Computed values

At the r2SCAN+rVV10 level, Bi1 N1 Te2 Th1 (space group P4/nmm, #129) shows a minimum Th–N interatomic distance of 2.39 angstrom and a minimum Bi–Te interatomic distance of 2.86 angstrom.
According to r2SCAN, Cu5 Ga1 Ni6 (space group Immm, #71) has a bare plasma frequency ωpl of 5.00 eV, a r.m.s. Fermi speed of 4.20 ×10⁵ m/s, a resistivity–mean free path product (ρλ) of 9.04 ×10⁻¹⁶ Ω m², a minimum unscreened plasma frequency of 4.58 eV, a maximum plasma frequency of 5.27 eV and a product of resistivity and electron mean free path along the most favourable axis of 8.31 ×10⁻¹⁶ Ω m².